surface-hydroxylated (0001) α-Al₂O₃ (areal density of bridging OH = 15.3 nm⁻²), C atom (in C12H29N3Ta; bonded to 3 H and C; one of 7 alike) of the adsorbed product of the step O-H* + Ta(NtBu)(NEt2)3 → O-Ta(NtBu)(NEt2)2* + HNEt2, adsorbate coverage of 0.73 per nm² by r²SCAN ΔSCF on r²SCAN+rVV10 geometries (remark: not checked against measurements; the product may have lower forms) → core-level C 1s binding-energy shift (relative to C bonded to 3 H and C in gaseous Ta(NtBu)(NEt2)3, C-C 1.53 Å) -0.97 eV, initial-state part of the C 1s shift (relative to C bonded to 3 H and C in gaseous Ta(NtBu)(NEt2)3, C-C 1.53 Å) -0.43 eV, final-state (screening) part of the C 1s shift (relative to C bonded to 3 H and C in gaseous Ta(NtBu)(NEt2)3, C-C 1.53 Å) -0.54 eV
monoclinic HfO₂ (1̄11) surface after fluorination (18.3 × 10¹⁴ F atoms/cm²), C atom (bonded to 3 H and N; one of 8 alike) of intact adsorbed Hf(NMe2)4, adsorbate coverage of 0.76 per nm² by HSE06 ΔSCF on r²SCAN+rVV10 geometries (remark: not checked against measurements; the surface is metastable, as it has a lower form; a bond of the surface opens) → core-level C 1s binding-energy shift (relative to C bonded to 3 H and N in gaseous Hf(NMe2)4, a mean over 8 such atoms) 1.46 eV
bare Ge(100), with buckled dimers (p(2×2)), C atom (bonded to H, 2 C and Ru; C-C 1.42 to 1.44 Å, C-Ru 2.20 Å; one of 4 alike) of intact adsorbed Ru(EtCp)2, coverage 0.78 per nm² by HSE06 ΔSCF on r²SCAN+rVV10 geometries (remark: not checked against measurements; partly dissociated, with a bond stretched by over 18%) → core-level C 1s binding-energy shift (relative to C bonded to H, 2 C and Ru in gaseous Ru(EtCp)2, a mean over 4 such atoms) 0.08 eV
uncovered (0001) face of ruthenium, C atom (bonded to 2 H, N and C) of intact adsorbed (3-aminopropyl)triethoxysilane, adsorbate coverage of 0.63 per nm² by r²SCAN ΔSCF on r²SCAN+rVV10 geometries (remark: not checked against measurements) → core-level C 1s binding-energy shift (relative to C bonded to 2 H, N and C in gaseous APTES, after adding the adsorbate-free surface's work function) 0.37 eV, initial-state part of the C 1s shift (relative to C bonded to 2 H, N and C in gaseous APTES, after adding the adsorbate-free surface's work function) 2.49 eV, final-state (screening) part of the C 1s shift (relative to C bonded to 2 H, N and C in gaseous APTES, after adding the adsorbate-free surface's work function) -2.12 eV
(2×2)-O_fcc/Ir(111) at θ_O = 0.25, C atom (bonded to 2 H and 2 C; one of 2 alike) of intact adsorbed BuSH, adsorbate coverage of 0.98 per nm² by PBEsol ΔSCF on r²SCAN+rVV10 geometries (remark: not checked against measurements; the hole is probably overscreened in this small cell) → core-level C 1s binding-energy shift (relative to C bonded to 2 H and 2 C in gaseous BuSH, the lower in binding energy of 2 such, after adding the adsorbate-free surface's work function) -0.59 eV
uncovered (110) face of molybdenum, C atom (bonded to 2 H and 2 C; C-C 1.52 to 1.53 Å) of intact adsorbed BuPO3H2, adsorbate coverage of 0.65 per nm² by PBEsol ΔSCF on r²SCAN+rVV10 geometries (remark: not checked against measurements) → core-level C 1s binding-energy shift (relative to C bonded to 2 H and 2 C in gaseous BuPO3H2, 1.52 and 1.52 Å from its heavy neighbours, after adding the adsorbate-free surface's work function) -1.15 eV
bare In0.5Ga0.5As(110), C atom (bonded to 2 C and N) of intact adsorbed aniline, coverage 0.69 per nm² by PBEsol ΔSCF on r²SCAN+rVV10 geometries (remark: not checked against measurements; the alloy is an ordered stand-in; less sure, as electrons probably drifted into a level that the hole pulls down) → core-level C 1s binding-energy shift (relative to C bonded to N and 2 C in gaseous aniline) -0.41 eV
clean TiN(100) surface, C atom (in C2H6In; bonded to 3 H and In; one of 2 alike) of the adsorbed product of the step InMe3 → InMe2* + Me*, adsorbate coverage of 0.86 per nm² by r²SCAN ΔSCF on r²SCAN+rVV10 geometries (remark: not checked against measurements; the product may have lower forms) → core-level C 1s binding-energy shift (relative to C bonded to 3 H and In in gaseous InMe3, after adding the adsorbate-free surface's work function) -2.89 eV, initial-state part of the C 1s shift (relative to C bonded to 3 H and In in gaseous InMe3, after adding the adsorbate-free surface's work function) -0.64 eV, final-state (screening) part of the C 1s shift (relative to C bonded to 3 H and In in gaseous InMe3, after adding the adsorbate-free surface's work function) -2.25 eV